Relaxed structures from a DFT study of interstitial H in MgZnSe2 (P-4m2)

They can include metastable forms and reference structures, such as a clean host or a free molecule. Learned potentials proposed many of the starting structures, and made any amorphous part.

A periodic cell (HMg12Se24Zn12, charge +1), relaxed in r2SCAN+rVV10 with forces of up to 0.30 eV/Å left:
49
Lattice="-4.0806 -8.1612 -5.8158 4.0806 -8.1612 5.8158 -8.1612 4.0806 5.8158" pbc="T T T"
H -3.307 -6.2 -3.565
Zn -6.351 -6.131 -2.82
Se -2.072 -12.24 -1.544
Se -6.126 -8.17 -1.518
Se -2.027 -8.181 -1.504
Se -6.123 -4.082 -1.526
Se -2.023 -4.049 -1.496
Mg 0.025 -8.185 0.05
Mg -4.097 -8.133 0.021
Mg -8.156 -4.114 0.005
Mg -4.095 -4.109 0.018
Mg 0.033 -4.058 0.054
Se -0.383 -14.297 1.306
Se -4.086 -10.195 1.509
Se -0.016 -10.232 1.543
Se -8.129 -6.132 1.531
Se -4.072 -6.119 1.546
Se -0.004 -6.122 1.523
Se -8.049 -2.034 1.487
Se -4.036 -2.048 1.508
Se 0.022 -2.014 1.55
Zn -6.119 -10.204 2.888
Zn -2.073 -10.202 2.902
Zn -10.158 -6.138 2.876
Zn -6.1 -6.115 2.926
Zn -2.029 -6.123 2.916
Zn -2.028 -2.05 2.912
Zn -6.021 -2.042 2.926
Zn -9.582 -2.03 3.292
Se -6.098 -12.235 4.285
Se -6.098 -8.172 4.282
Se -2.045 -8.17 4.277
Se 1.999 -8.167 4.26
Se -6.129 -4.077 4.3
Se -2.051 -4.081 4.284
Se -6.123 -0.003 4.299
Mg -8.163 -8.057 5.71
Mg -0.022 -8.176 5.806
Mg -4.069 -8.122 5.803
Mg -4.082 -4.07 5.812
Mg -0.025 -4.066 5.808
Mg -4.084 -0.014 5.828
Se -4.093 -6.11 7.338
Se -0.091 -6.123 7.311
Se -4.081 -2.045 7.348
Zn -6.12 -6.106 8.682
Zn -2.082 -6.126 8.74
Zn -6.121 -2.038 8.705
Mg -4.097 -4.203 11.513

A periodic cell (HMg12Se24Zn12, charge -1), relaxed in r2SCAN+rVV10:
49
Lattice="-4.0806 -8.1612 -5.8158 4.0806 -8.1612 5.8158 -8.1612 4.0806 5.8158" pbc="T T T"
Zn -1.991 -10.164 -2.766
Zn -6.193 -6.192 -2.848
Se -2.015 -8.054 -1.595
Se -6.122 -8.231 -1.475
Se -6.133 -4.117 -1.52
Se -2.023 -3.987 -1.469
Se -1.897 -12.235 -1.425
Mg -3.989 -8.205 -0.05
Mg -3.997 -12.298 0.002
Mg -0.051 -8.185 -0.028
Mg -8.174 -4.13 -0.004
Mg -4.085 -4.114 -0.004
Mg 0.013 -4.136 0.047
Mg -0.032 -0.078 0.037
Se -0.148 -14.394 1.549
Se -4.076 -10.245 1.499
Se -8.184 -6.158 1.509
Se -4.045 -6.158 1.498
Se -8.019 -2.149 1.537
Se -0.054 -10.152 1.592
Se 0.009 -6.168 1.577
Se -4.039 -2.087 1.553
Se 0.06 -2.105 1.579
Zn -10.204 -1.381 2.393
Zn -6.133 -10.256 2.837
Zn -6.113 -6.141 2.819
Zn 2.012 -10.118 2.942
Zn -1.992 -2.09 2.922
Zn -2.092 -10.181 2.963
Zn -2.045 -6.199 2.952
Zn 2.047 -6.076 2.983
Zn -6.052 -2.112 2.969
Se -6.138 -8.197 4.115
Se -6.151 -12.247 4.314
Se -6.1 -4.167 4.312
Se -1.991 -4.133 4.312
Se -6.118 -0.045 4.315
Se -2.191 -8.183 4.4
Se 1.985 -8.12 4.36
Mg -0.092 -8.2 5.846
Mg -4.051 -4.141 5.811
Mg -4.084 -0.052 5.848
Mg -7.897 -8.196 5.988
Mg -4.372 -8.212 5.964
H -6.12 -8.309 7.03
Se -4.124 -2.107 7.334
Se -0.046 -6.159 7.377
Se -4.083 -6.107 7.401
Zn -2.062 -6.139 8.767

A periodic cell (HMg12Se24Zn12, atomic moments summing to 0.6 μB), relaxed in r2SCAN+rVV10 with forces of up to 0.10 eV/Å left:
49
Lattice="-4.0806 -8.1612 -5.8158 4.0806 -8.1612 5.8158 -8.1612 4.0806 5.8158" pbc="T T T"
Zn -2.028 -10.146 -2.884
Zn -6.195 -6.153 -2.868
Se -2.037 -8.038 -1.602
Se -2.015 -12.202 -1.505
Se -6.128 -8.19 -1.494
Se -6.12 -4.092 -1.526
Se -2.048 -4.035 -1.481
Mg -4.064 -12.254 0.005
Mg -8.158 -8.185 0.037
Mg -4.043 -8.161 -0.028
Mg -0.031 -8.146 -0.022
Mg -8.152 -4.123 -0.004
Mg -4.097 -4.102 0.023
Mg 0.004 -4.089 0.025
Mg -0.023 -0.036 -0.019
Se -0.12 -14.333 1.517
Se -4.077 -10.202 1.51
Se -0.021 -10.184 1.52
Se -8.151 -6.137 1.54
Se -4.07 -6.145 1.532
Se -0.002 -6.129 1.541
Se -8.034 -2.104 1.537
Se -4.049 -2.054 1.537
Se 0.015 -2.046 1.54
Zn -10.202 -1.867 2.763
Zn -6.111 -10.22 2.9
Zn -2.052 -10.198 2.914
Zn 2.012 -10.181 2.916
Zn -6.106 -6.14 2.912
Zn -2.036 -6.146 2.932
Zn 2.039 -6.081 2.93
Zn -2.018 -2.063 2.925
Zn -6.039 -2.07 2.974
Se -6.122 -12.249 4.306
Se -6.123 -8.185 4.278
Se -2.084 -8.177 4.326
Se 2.011 -8.137 4.295
Se -6.105 -4.118 4.326
Se -2.035 -4.1 4.31
Se -6.112 -0.015 4.325
Mg -0.023 -8.176 5.824
Mg -4.068 -4.114 5.849
Mg -8.124 -8.178 5.856
Mg -4.138 -8.2 5.87
H -6.122 -8.782 7.263
Se -0.037 -6.134 7.348
Se -4.093 -6.147 7.374
Se -4.085 -2.067 7.358
Zn -2.058 -6.138 8.75

A periodic cell (HMg12Se24Zn12, charge +1), relaxed in r2SCAN+rVV10 with forces of up to 0.25 eV/Å left:
49
Lattice="-4.0806 -8.1612 -5.8158 4.0806 -8.1612 5.8158 -8.1612 4.0806 5.8158" pbc="T T T"
Zn -6.11 -5.915 -2.997
H -5.839 -8.93 -2.21
Se -2.014 -12.269 -1.525
Se -2.034 -8.17 -1.529
Se -2.036 -4.083 -1.52
Se -6.146 -4.004 -1.511
Se -6.068 -7.778 -1.292
Mg -4.018 -12.229 0.019
Mg 0.006 -8.162 0.008
Mg -8.182 -4.071 0.018
Mg -4.095 -4.08 -0.038
Mg -3.924 -8.11 0.148
Se 0.014 -14.284 1.523
Se -4.079 -10.202 1.541
Se 0.007 -10.204 1.523
Se -8.152 -6.115 1.539
Se 0.006 -6.111 1.523
Se 0.029 -2.054 1.519
Se -8.158 -2.042 1.543
Se -4.104 -2.036 1.515
Se -4.052 -6.048 1.585
Zn -2.051 -2.651 2.532
Zn -6.115 -10.212 2.934
Zn -2.023 -10.163 2.895
Zn -2 -6.173 2.938
Zn -6.117 -6.135 2.932
Zn -6.145 -2.078 2.94
Zn -10.193 -2.039 2.918
Zn -10.166 -6.151 2.953
Se -6.126 -12.251 4.305
Se -6.1 -8.172 4.292
Se -2.025 -8.173 4.317
Se 2.044 -8.172 4.274
Se -6.12 -4.096 4.304
Se -6.089 -0.01 4.264
Se -2.02 -4.148 4.36
Mg -8.133 -8.158 5.814
Mg -4.073 -8.17 5.829
Mg 4.061 -8.152 5.799
Mg 0.034 -8.139 5.802
Mg -4.109 -4.109 5.841
Mg -8.127 -0.022 5.771
Mg -4.174 -0.025 5.903
Se 0.002 -6.115 7.345
Se -4.072 -6.14 7.355
Se -4.063 -2.073 7.354
Zn -6.117 -6.132 8.717
Zn -2.04 -6.107 8.729
Zn -6.115 -2.057 8.714

A periodic cell (HMg12Se24Zn12, charge +1), relaxed in r2SCAN+rVV10 with forces of up to 0.10 eV/Å left:
49
Lattice="-4.0806 -8.1612 -5.8158 4.0806 -8.1612 5.8158 -8.1612 4.0806 5.8158" pbc="T T T"
Zn -2.032 -10.233 -2.87
Zn -2.053 -6.157 -2.877
Zn -6.095 -6.122 -2.844
Se -2.025 -12.272 -1.507
Se -6.109 -8.181 -1.505
Se -2.042 -8.187 -1.508
Se -6.131 -4.089 -1.499
Se -2.064 -4.097 -1.525
Mg 0 -12.256 0.035
Mg -4.069 -8.201 0.027
Mg -0.024 -8.189 0.03
Mg -8.139 -4.121 0.04
Mg -4.092 -4.124 0.015
Mg -8.041 -8.196 0.108
Mg -0.154 -4.056 0.106
Mg -0.053 -0.005 0.055
Se -4.088 -10.247 1.549
Se -4.079 -6.157 1.544
Se -8.179 -2.073 1.546
Se -4.057 -2.08 1.544
Se -0.011 -14.289 1.563
Se -0.011 -10.217 1.555
Se -8.16 -6.147 1.566
Se -0.017 -6.144 1.562
Se -0.003 -2.034 1.58
Zn -6.115 -2.25 2.811
Zn -6.102 -10.186 2.945
Zn -2.05 -10.222 2.925
Zn -6.105 -6.186 2.927
Zn -2.061 -6.148 2.943
Zn 2.03 -6.138 2.939
Zn 1.988 -10.192 2.964
Zn -2.038 -2.074 2.965
Se -6.118 -8.186 4.333
Se -2.05 -8.188 4.305
Se 2.016 -8.166 4.329
Se -6.138 -4.163 4.314
Se -2.038 -4.116 4.328
Se -6.137 -12.211 4.378
Se -6.122 -0.262 4.444
H -6.3 -1.338 5.464
Mg -4.066 -8.205 5.829
Mg -0.036 -8.204 5.834
Mg -4.094 -4.115 5.817
Mg 0.026 -4.112 5.822
Se -4.118 -6.159 7.377
Se 0.002 -6.164 7.388
Se -4.07 -2.105 7.397
Zn -2.064 -5.625 8.436

A periodic cell (HMg12Se24Zn12, charge -1), relaxed in r2SCAN+rVV10 with forces of up to 0.11 eV/Å left:
49
Lattice="-4.0806 -8.1612 -5.8158 4.0806 -8.1612 5.8158 -8.1612 4.0806 5.8158" pbc="T T T"
Zn -6.214 -6.025 -2.83
Se -2.021 -12.214 -1.55
Se -2.093 -4.166 -1.561
Se -6.123 -8.155 -1.542
Se -2.017 -8.17 -1.505
Se -6.332 -4.059 -1.37
Mg -4.044 -12.244 -0.019
Mg -0.008 -12.195 -0.001
Mg 0.006 -8.177 0.038
Mg -4.075 -8.14 -0.024
Mg -4.144 -4.089 -0.048
Mg -0.064 -4.118 -0.032
Mg -8.587 -4.06 0.201
Mg -11.855 -4.044 0.206
H -10.23 -3.976 1.242
Se -4.042 -10.182 1.484
Se -8.085 -6.177 1.547
Se -4.052 -6.113 1.525
Se 0.057 -6.132 1.548
Se -4.072 -2.058 1.516
Se -0.045 -2.114 1.527
Se -8.07 -1.959 1.548
Se -0.137 -14.172 1.565
Se 0.005 -10.196 1.589
Zn -10.223 -2.205 2.716
Zn -6.117 -10.188 2.803
Zn -10.192 -6.046 2.808
Zn -6.072 -6.143 2.935
Zn -1.999 -6.129 2.897
Zn -2.051 -2.062 2.91
Zn -6.073 -2.018 2.94
Zn -2.057 -10.263 2.967
Zn 2.051 -10.205 3.014
Zn 2.087 -6.165 2.997
Se -6.138 -12.26 4.053
Se -6.108 -8.204 4.29
Se -1.976 -8.165 4.29
Se -6.121 -4.085 4.303
Se -2.041 -4.097 4.312
Se -6.139 0.035 4.298
Se 2.242 -8.178 4.403
Mg -4.041 -8.168 5.776
Mg 0.113 -8.187 5.782
Mg -4.085 -4.091 5.828
Mg -4.084 0.013 5.79
Se -4.15 -6.15 7.3
Se -0.003 -6.146 7.291
Se -4.107 -2.025 7.296
Zn -2.076 -6.164 8.603

A periodic cell (HMg12Se24Zn12, charge +1), relaxed in r2SCAN+rVV10 with forces of up to 0.39 eV/Å left:
49
Lattice="-4.0806 -8.1612 -5.8158 4.0806 -8.1612 5.8158 -8.1612 4.0806 5.8158" pbc="T T T"
Zn -2.081 -10.223 -2.937
Zn -6.141 -6.19 -2.941
Zn -2.102 -6.162 -2.895
Se -2.068 -12.247 -1.537
Se -6.148 -8.173 -1.515
Se -2.091 -8.202 -1.535
Se -6.176 -4.201 -1.516
Se -2.074 -4.115 -1.524
Mg -0.03 -12.269 -0.017
Mg -4.099 -8.195 -0.01
Mg -0.074 -8.2 -0.011
Mg -8.218 -4.134 0.006
Mg -4.128 -4.104 -0.036
Se -0.03 -14.309 1.504
Se -4.13 -10.225 1.52
Se -0.031 -10.233 1.523
Se -8.185 -6.161 1.533
Se -4.128 -6.142 1.536
Se 0.008 -6.127 1.494
Se -4.119 -2.082 1.515
Se -0.044 -2.07 1.506
Se -8.209 -2.13 1.573
Zn -2.041 -5.524 2.522
Zn -2.085 -10.461 2.807
Zn -6.166 -10.251 2.915
Zn 2.004 -10.235 2.919
Zn 2.048 -6.116 2.929
Zn -6.15 -2.064 2.914
Zn -2.072 -1.992 2.89
Zn -6.19 -6.117 2.957
H -2.374 -7.456 3.545
Se -6.155 -12.276 4.282
Se -6.153 -8.19 4.273
Se 2.007 -8.177 4.266
Se -6.173 -4.09 4.313
Se -2.085 -4.007 4.337
Se -6.116 -0.02 4.266
Se -2.129 -8.582 4.502
Mg 4.05 -8.188 5.799
Mg -4.156 -4.117 5.838
Mg 0 -4.093 5.807
Mg -8.154 0.003 5.755
Mg -4.106 -0.03 5.821
Mg -4.267 -8.239 5.95
Mg 0.062 -8.169 5.867
Se -0.034 -6.124 7.326
Se -4.11 -2.07 7.338
Se -4.115 -6.15 7.353
Zn -2.062 -6.145 8.716

A periodic cell (HMg12Se24Zn12, charge +1), relaxed in r2SCAN+rVV10 with forces of up to 0.33 eV/Å left:
49
Lattice="-4.0806 -8.1612 -5.8158 4.0806 -8.1612 5.8158 -8.1612 4.0806 5.8158" pbc="T T T"
Zn -6.071 -6.116 -2.911
Se -1.966 -12.25 -1.544
Se -2.009 -8.166 -1.514
Se -6.102 -8.132 -1.514
Se -6.073 -4.109 -1.51
Se -2.011 -4.105 -1.541
Mg -8.154 -8.163 0.011
Mg -4.056 -8.16 -0.012
Mg -12.185 -4.087 -0.004
Mg -8.121 -4.091 0.002
Mg -4.023 -4.079 -0.009
Mg -3.869 -12.308 0.092
Se 0.033 -14.293 1.521
Se -4.012 -10.203 1.536
Se 0.039 -10.203 1.52
Se -8.121 -6.127 1.53
Se 0.064 -6.128 1.533
Se -8.132 -2.063 1.533
Se -4.061 -2.054 1.531
Se 0.052 -2.042 1.534
Se -4.047 -6.115 1.553
Zn -1.987 -6.635 2.618
Zn -2.008 -1.895 2.814
Zn -1.971 -10.27 2.925
Zn -6.079 -10.234 2.903
Zn -6.118 -6.156 2.936
Zn -10.145 -6.107 2.915
Zn -10.173 -2.066 2.899
Zn -6.106 -2.026 2.91
Se -6.072 -12.255 4.283
Se -6.074 -8.194 4.275
Se -2.001 -8.239 4.343
Se 2.09 -8.198 4.294
Se -6.089 -4.09 4.258
Se -6.102 -0.012 4.3
Se -1.988 -3.902 4.422
H -1.885 -2.828 5.473
Mg -8.097 -8.173 5.818
Mg -4.078 -8.192 5.835
Mg 0.074 -8.179 5.828
Mg -8.11 -4.098 5.786
Mg -8.153 0.005 5.805
Mg -4.172 -4.119 5.884
Se -4.047 -6.157 7.35
Se 0.028 -6.17 7.375
Se -4.057 -2.049 7.352
Zn -6.09 -6.151 8.722
Zn -2.021 -6.133 8.745
Zn -6.057 -2.079 8.776

A periodic cell (HMg12Se24Zn12, charge -1), relaxed in r2SCAN+rVV10 with forces of up to 0.14 eV/Å left:
49
Lattice="-4.0806 -8.1612 -5.8158 4.0806 -8.1612 5.8158 -8.1612 4.0806 5.8158" pbc="T T T"
Zn -6.224 -6.17 -3.009
Zn -2.072 -10.184 -2.883
Se -6.223 -4.144 -1.608
Se -2.074 -12.215 -1.501
Se -2.066 -8.154 -1.501
Se -6.108 -8.11 -1.486
Se -1.975 -4.178 -1.513
Mg -4.116 -3.674 -0.216
Mg -0.038 -8.151 0.04
Mg -8.168 -8.112 -0.004
Mg -12.21 -4.072 0.002
Mg -8.183 -4.077 -0.021
Mg -4.09 -8.062 0.061
Mg -0.011 -4.064 0.054
Se -4.128 -5.899 1.401
Se -0.007 -14.275 1.517
Se -4.119 -10.186 1.487
Se -0.077 -10.207 1.509
Se -8.194 -6.089 1.545
Se -8.143 -2.036 1.508
Se -0.038 -6.107 1.56
Se -0.045 -2.014 1.563
Se -4.11 -2.026 1.75
Zn -6.134 -10.18 2.894
Zn -2.082 -10.191 2.95
Zn -6.093 -6.066 2.865
Zn -2.158 -6.048 2.864
Zn -10.189 -2.076 2.879
Zn -6.168 -2.014 3.02
Zn -2.053 -2.026 3.025
Zn 1.788 -10.197 3.143
Se -6.124 -12.249 4.247
Se -2.175 -8.091 4.236
Se -6.137 -8.123 4.264
Se 2.101 -8.048 4.304
Se -6.163 -4.087 4.349
Se -6.154 0.061 4.338
Se -2.066 -4.087 4.359
H 0.073 -10.194 4.572
Mg -0.043 -8.549 5.591
Mg -8.168 -8.155 5.801
Mg -4.13 -8.095 5.856
Mg -0.021 -4.152 5.874
Mg -4.118 -4.109 5.877
Se -0.058 -6.318 7.2
Se -4.098 -1.999 7.317
Se -4.218 -6.11 7.432
Zn -2.063 -6.133 8.629
Zn -6.125 -1.979 8.714

A periodic cell (HMg12Se24Zn12, charge +1), relaxed in r2SCAN+rVV10 with forces of up to 0.15 eV/Å left:
49
Lattice="-4.0806 -8.1612 -5.8158 4.0806 -8.1612 5.8158 -8.1612 4.0806 5.8158" pbc="T T T"
H -3.133 -5.936 -3.847
Zn -6.266 -6.08 -2.802
Se -2.097 -12.217 -1.597
Se -2.007 -8.202 -1.474
Se -6.091 -8.136 -1.518
Se -6.093 -4.039 -1.504
Se -2.004 -4.039 -1.491
Mg -4.087 -12.21 -0.01
Mg -8.136 -8.152 0.003
Mg -4.079 -8.12 0.04
Mg -8.139 -4.09 0.01
Mg -4.065 -4.078 0.037
Se -0.351 -14.233 1.259
Se -4.059 -10.183 1.516
Se 0.009 -10.235 1.546
Se -8.118 -6.113 1.527
Se 0.001 -6.102 1.514
Se -8.068 -2.02 1.511
Se -4.035 -2.015 1.519
Se 0.015 -1.968 1.527
Se -4.053 -6.097 1.554
Zn -10.167 -6.109 2.845
Zn -6.1 -10.188 2.878
Zn -2.045 -10.169 2.912
Zn -6.087 -6.091 2.924
Zn -2.012 -6.094 2.928
Zn -6.025 -2.021 2.931
Zn -2.02 -2.013 2.913
Zn -9.583 -2.052 3.345
Se 2.011 -8.158 4.238
Se -6.069 -12.22 4.27
Se -6.088 -8.152 4.272
Se -2.035 -8.141 4.291
Se -6.114 -4.058 4.306
Se -2.032 -4.048 4.283
Se -6.1 0.02 4.302
Mg -8.195 -8.007 5.641
Mg -4.069 -8.114 5.813
Mg 0.003 -8.149 5.804
Mg -4.061 -4.055 5.808
Mg -8.11 -4.101 5.884
Mg -8.108 0.053 5.869
Se -4.049 -6.093 7.336
Se -0.016 -6.101 7.317
Se -4.061 -2.026 7.336
Zn -6.081 -6.11 8.671
Zn -2.024 -6.114 8.729
Zn -6.11 -2.032 8.679
Mg -4.078 -4.157 11.486

A periodic cell (HMg24Se48Zn24, charge +1), relaxed in r2SCAN+rVV10 with forces of up to 0.20 eV/Å left:
97
Lattice="0 8.1612 11.6317 8.1612 -12.2419 0 8.1612 12.2419 0" pbc="T T T"
Mg 4.091 -4.087 -0.001
Mg 8.169 -4.072 0.009
Mg 8.166 -0.009 0.002
Mg 8.167 8.155 0.009
Se 7.781 -10.208 1.304
Se 8.175 -6.118 1.541
Se 4.113 -2.045 1.524
Se 8.169 -2.038 1.537
Se 12.243 -2.042 1.533
Se 4.181 2.046 1.483
Se 8.185 2.04 1.51
Se 12.156 2.038 1.499
Se 4.11 6.13 1.525
Se 8.169 6.117 1.53
Se 12.247 6.12 1.528
Se 8.177 10.198 1.545
H 0.774 1.976 2.242
Zn 6.117 -6.113 2.905
Zn 10.238 -6.081 2.88
Zn 6.143 -2.041 2.928
Zn 10.206 -2.04 2.919
Zn 6.212 2.04 2.927
Zn 10.167 2.041 2.94
Zn 6.141 6.119 2.922
Zn 10.206 6.119 2.908
Zn 6.116 10.189 2.906
Zn 10.242 10.165 2.879
Zn 14.057 2.034 2.997
Zn 2.67 2.052 3.296
Se 6.128 -4.084 4.296
Se 10.212 -4.081 4.3
Se 2.056 -0.022 4.305
Se 6.121 0.005 4.304
Se 10.206 -0.004 4.303
Se 14.29 -0.009 4.296
Se 2.061 4.118 4.312
Se 6.118 4.076 4.302
Se 10.2 4.086 4.298
Se 14.288 4.084 4.292
Se 6.128 8.159 4.293
Se 10.204 8.16 4.291
Mg 8.166 -4.086 5.816
Mg 8.168 0.001 5.822
Mg 12.241 0.001 5.826
Mg 8.166 4.082 5.824
Mg 12.236 4.077 5.82
Mg 12.244 8.149 5.812
Mg 4.091 8.168 5.818
Mg 8.165 8.16 5.819
Mg 8.154 12.27 5.842
Mg 8.151 16.306 5.84
Mg 4.108 -0.028 5.865
Mg 4.112 4.121 5.871
Se 8.165 -6.125 7.339
Se 8.168 -2.044 7.338
Se 4.081 2.045 7.336
Se 8.165 2.039 7.34
Se 12.248 2.04 7.344
Se 8.166 6.12 7.34
Se 12.235 6.113 7.334
Se 4.082 10.204 7.342
Se 8.167 10.209 7.331
Se 4.095 6.152 7.372
Se 12.244 10.175 7.355
Se 8.168 14.289 7.367
Zn 6.129 -2.044 8.71
Zn 10.205 -2.039 8.71
Zn 6.123 2.057 8.708
Zn 10.207 2.057 8.711
Zn 2.041 6.111 8.722
Zn 6.145 6.122 8.742
Zn 10.201 6.114 8.723
Zn 14.271 6.097 8.702
Zn 6.127 10.204 8.71
Zn 10.197 10.198 8.727
Zn 6.117 14.285 8.736
Zn 10.215 14.289 8.739
Se 6.092 0.006 10.083
Se 10.227 0.003 10.092
Se 2.047 4.085 10.118
Se 6.132 4.078 10.113
Se 10.204 4.079 10.112
Se 14.293 4.08 10.113
Se 14.247 8.147 10.075
Se 2.062 8.163 10.099
Se 6.135 8.17 10.103
Se 10.194 8.155 10.099
Se 6.133 12.24 10.098
Se 10.198 12.243 10.098
Mg 8.159 0.129 11.528
Mg 8.145 20.267 11.523
Mg 12.247 4.091 11.627
Mg 4.1 8.128 11.615
Mg 12.223 8.142 11.624
Mg 8.165 12.249 11.628
Mg 4.099 12.281 11.612
Mg 12.226 12.256 11.627

A periodic cell (HMg24Se48Zn24, charge -1), relaxed in r2SCAN+rVV10:
97
Lattice="0 8.1612 11.6317 8.1612 -12.2419 0 8.1612 12.2419 0" pbc="T T T"
Mg 8.434 -8.155 0.133
Mg 3.804 4.083 0.134
H 10.193 -8.231 1.173
Se 8.026 -10.277 1.506
Se 8.145 -6.029 1.547
Se 4.067 -2.042 1.532
Se 8.163 -1.995 1.519
Se 12.241 -1.995 1.518
Se 4.224 1.962 1.505
Se 8.183 2.075 1.517
Se 12.222 2.074 1.516
Se 8.17 6.144 1.516
Se 12.23 6.144 1.516
Se 4.091 6.209 1.546
Se 8.176 10.201 1.531
Zn 2.044 2.748 2.346
Zn 6.104 -6.081 2.894
Zn 10.198 -6.014 2.927
Zn 6.112 -2.009 2.895
Zn 10.202 -1.967 2.903
Zn 6.177 2.038 2.942
Zn 14.229 2.038 2.939
Zn 10.204 2.086 2.903
Zn 6.132 6.16 2.892
Zn 10.199 6.174 2.91
Zn 6.13 10.233 2.894
Zn 10.203 10.312 2.983
Se 2.044 0.139 4.211
Se 6.097 -4.05 4.29
Se 10.198 -3.979 4.313
Se 6.124 0.002 4.314
Se 14.28 0.002 4.315
Se 10.203 0.056 4.302
Se 6.117 4.114 4.277
Se 10.199 4.128 4.285
Se 14.282 4.112 4.276
Se 2.04 4.193 4.322
Se 6.14 8.192 4.29
Se 10.2 8.206 4.304
Mg 8.139 -4.063 5.8
Mg 4.014 0.023 5.769
Mg 8.16 0.023 5.827
Mg 12.244 0.023 5.83
Mg 4.09 4.078 5.818
Mg 8.151 4.133 5.795
Mg 12.248 4.135 5.795
Mg 16.31 4.079 5.817
Mg 4.095 8.178 5.799
Mg 8.165 8.221 5.834
Mg 12.232 8.223 5.835
Mg 8.231 12.263 5.768
Se 8.159 -6.103 7.324
Se 8.136 -2.032 7.321
Se 8.137 2.094 7.307
Se 12.267 2.097 7.308
Se 4.083 6.137 7.324
Se 8.166 6.16 7.332
Se 12.235 6.162 7.332
Se 4.106 10.208 7.321
Se 8.148 14.285 7.35
Se 4.094 2.043 7.351
Se 8.149 10.258 7.362
Se 12.257 10.26 7.362
Zn 10.202 -2.049 8.647
Zn 10.202 2.108 8.641
Zn 2.041 6.14 8.704
Zn 6.123 6.147 8.703
Zn 14.28 6.148 8.701
Zn 10.201 6.158 8.725
Zn 10.203 10.248 8.714
Zn 10.202 14.297 8.708
Zn 6.136 -1.958 8.766
Zn 6.133 2.029 8.751
Zn 6.108 10.282 8.763
Zn 6.111 14.269 8.753
Se 10.201 0.034 9.909
Se 2.039 4.104 10.092
Se 6.115 4.112 10.094
Se 10.2 4.113 10.091
Se 14.286 4.113 10.093
Se 2.04 8.18 10.086
Se 6.13 8.184 10.083
Se 10.2 8.199 10.101
Se 14.272 8.184 10.081
Se 10.2 12.273 10.125
Se 6.248 0.043 10.186
Se 5.99 12.281 10.187
Mg 4.076 4.102 11.625
Mg 8.154 4.128 11.618
Mg 12.245 4.126 11.617
Mg 4.09 8.13 11.607
Mg 16.312 8.131 11.606
Mg 8.156 8.199 11.623
Mg 12.245 8.198 11.621
Mg 8.11 12.271 11.608
Mg 12.289 12.271 11.607
Mg 8.163 16.343 11.625

A periodic cell (HMg24Se48Zn24, atomic moments summing to 0.6 μB), relaxed in r2SCAN+rVV10:
97
Lattice="0 8.1612 11.6317 8.1612 -12.2419 0 8.1612 12.2419 0" pbc="T T T"
Mg 8.182 -8.165 0.019
Mg 12.235 -4.08 0.001
Mg 4.037 4.069 0.029
Mg 8.153 8.165 0.001
H 2.035 3.49 1.423
Se 8.047 -10.237 1.51
Se 8.155 -6.11 1.532
Se 4.078 -2.042 1.525
Se 8.158 -2.026 1.52
Se 12.235 -2.035 1.523
Se 4.186 1.994 1.512
Se 12.219 2.049 1.521
Se 8.179 2.055 1.526
Se 4.071 6.131 1.534
Se 8.152 6.128 1.529
Se 12.227 6.126 1.525
Se 8.154 10.206 1.523
Zn 2.036 2.202 2.773
Zn 6.108 -6.108 2.899
Zn 10.19 -6.09 2.918
Zn 6.12 -2.034 2.904
Zn 10.196 -2.018 2.904
Zn 6.182 2.04 2.945
Zn 14.215 2.039 2.942
Zn 10.2 2.057 2.92
Zn 6.115 6.125 2.909
Zn 10.191 6.154 2.911
Zn 6.114 10.208 2.902
Zn 10.195 10.261 2.91
Se 2.031 0.111 4.215
Se 6.111 -4.073 4.286
Se 10.189 -4.048 4.292
Se 6.133 -0.004 4.304
Se 10.199 0.017 4.294
Se 14.265 -0.004 4.299
Se 2.023 4.124 4.323
Se 6.124 4.088 4.298
Se 10.195 4.105 4.289
Se 14.27 4.094 4.285
Se 6.114 8.169 4.285
Se 10.191 8.207 4.287
Mg 8.147 -4.074 5.815
Mg 4.049 0.037 5.776
Mg 8.166 0.004 5.831
Mg 12.232 0.005 5.828
Mg 4.08 4.087 5.821
Mg 8.162 4.098 5.824
Mg 12.232 4.095 5.817
Mg 16.297 4.083 5.829
Mg 4.073 8.169 5.808
Mg 8.153 8.186 5.815
Mg 12.23 8.184 5.814
Mg 8.179 12.278 5.779
Se 8.154 -6.114 7.346
Se 8.153 -2.041 7.344
Se 4.079 2.048 7.343
Se 8.157 2.054 7.342
Se 12.241 2.054 7.338
Se 4.073 6.132 7.338
Se 8.164 6.141 7.338
Se 12.234 6.137 7.334
Se 4.078 10.201 7.34
Se 8.159 10.241 7.322
Se 12.227 10.242 7.318
Se 8.148 14.285 7.349
Zn 6.104 -2.016 8.712
Zn 10.198 -2.04 8.71
Zn 6.117 2.045 8.727
Zn 10.2 2.051 8.714
Zn 2.037 6.127 8.721
Zn 6.119 6.13 8.708
Zn 10.201 6.131 8.722
Zn 14.271 6.125 8.718
Zn 6.122 10.227 8.716
Zn 10.194 10.221 8.707
Zn 6.112 14.282 8.735
Zn 10.197 14.291 8.715
Se 6.124 0.012 10.11
Se 10.194 0.004 10.082
Se 2.03 4.087 10.101
Se 6.111 4.096 10.098
Se 10.194 4.088 10.103
Se 14.275 4.09 10.105
Se 2.034 8.172 10.107
Se 6.13 8.172 10.083
Se 10.193 8.179 10.093
Se 14.257 8.174 10.085
Se 6.097 12.252 10.118
Se 10.191 12.254 10.099
Mg 4.071 4.083 11.628
Mg 8.149 4.091 11.627
Mg 4.091 8.132 11.604
Mg 16.296 8.139 11.601
Mg 8.157 8.176 11.627
Mg 12.228 8.166 11.627
Mg 8.147 12.257 11.625
Mg 12.236 12.254 11.623
